At the RPBE at r²SCAN's lattice level, the complex formed by a C-on-Si antisite defect and substitutional F on the C site in 4H-silicon carbide (space group P63mc, hexagonal) (4H polytype, charge state 0, point group Cs) shows a mean C–C distance (defect C to 3 neighbours) of 1.565 Å and a bond length r(F–Si) in the defect centre of 1.646 Å.